CHCHC(CHC)CHCH* dissociation to CHCHC(CHC)CHC* + H* at the (0001) surface of cobalt was studied in RPBE//rev-vdW-DF2, where its energy barrier for the surface reaction from the adsorbed initial state equals 0.57 eV.
SiCl$_{3}$CH$_{3}$(ads) → CH$_{3}$(ads) + SiCl$_{3}$(ads) on NbSi$_{2}$(10$\bar{1}$2) with Si termination was studied in harmonic transition-state theory on rev-vdW-DF2 (remark: this method missed its lab check on barriers; a lower path, on which other bonds change too, may exist; only an estimate, as no saddle converged), where its log10 k$_{f}$(200 °C) in s⁻¹ equals -4.0, its log10 k$_{f}$(300 °C) in s⁻¹ equals -1.3, its log10 k$_{f}$(400 °C) in s⁻¹ equals 0.5, its log10 of the reverse rate constant in s⁻¹ at 300 °C, per site at unit coverages equals -6.0 and its log10 of the reaction probability per gas-surface collision at 300 °C equals -14.1.
Within r²SCAN, a Zn atom (bonded to 4 O; 3.95 Å from the defect) at an O vacancy (charge 0; the missing O was bonded to 4 Zn; nearest metals Zn at 1.5 Å, Zn at 1.7 Å, Zn at 2.0 Å, Zn at 2.1 Å and Zn at 2.8 Å) in gallium zinc oxide (amorphous, 1 Ga per 5 Zn) (remark: such values missed their lab check; a learned potential made the glass) is found to have a QCC C_Q for Zn-67 of -14.9 MHz and an EFG asymmetry parameter η of 0.80.
Al(CH$_{3}$CH(CH$_{2}$)CH$_{3}$)Cl$_{2}$ adsorbed on Al/Ni-terminated NiAl(110) was studied in detailed balance with unit sticking on r2SCAN+rVV10//rev-vdW-DF2 (remark: the same calculation in rev-vdW-DF2 missed its lab check on binding energies), where its base-10 logarithm of the desorption rate constant in s⁻¹ at 200 °C equals -1.9, its base-10 logarithm of the desorption rate constant in s⁻¹ at 300 °C equals 1.6 and its base-10 logarithm of the desorption rate constant in s⁻¹ at 400 °C equals 4.0.
the elementary step AlH(CH$_{3}$)$_{2}$Br* + TaBr$_{4}$* → Al(CH$_{3}$)$_{2}$Br* + TaHBr$_{4}$* on Al-terminated Al$_{3}$Ta(110) was studied in r2SCAN+rVV10//rev-vdW-DF2 (remark: this method puts whole depositions too far uphill), where its reaction energy relative to isolated adsorbed species, without coadsorbate interactions equals -0.13 eV.
Within transition-state theory on optB88-vdW//r2SCAN+rVV10, the reaction Si-H* + SnCl4 → Si-Cl* + SnHCl3 on Si(110), with one H on each top Si atom (1.25 nm² cell, gas at 10 Pa) (remark: r2SCAN+rVV10 missed its lab check on sticking probabilities) is found to have a log10(net TOF / s⁻¹) at 150 °C, without competing reactions of -9.9, a log10(net TOF / s⁻¹) at 250 °C, without competing reactions of -8.0, a log10(net TOF / s⁻¹) at 350 °C, without competing reactions of -6.7 and a log10(net TOF / s⁻¹) at 450 °C, without competing reactions of -5.7.
Within HSE, polar orthorhombic (space group No. 29) ZrO$_{2}$ with La on 6.25% of cation sites, compensating V_O on 1.56% and uncompensated V_O on 3.12% of O sites (no applied stress, one SQS realization with cell contents Zr$_{30}$La$_{2}$O$_{61}$) (remark: not checked against measurements) is found to have a bulk modulus K (VRH) of 189 GPa and a G$_{H}$ of 95 GPa.
Within LC-ωPBE-D3(BJ)/SMD//B3LYP-D4 with no outer waters, the aqueous conversion of [Zn(C2H8N2)(H2O)4]²⁺ (octahedral, singlet, ligand bound by 2 amine N) to [Zn(C2H8N2)(H2O)3]²⁺ (trigonal bipyramidal, singlet, ligand bound by 2 amine N) (balanced by liquid water; ligand, in any protonation state: ethylenediamine) (remark: not checked against measurements) is found to have a ΔG° at 25 °C of -2.0 kJ mol⁻¹.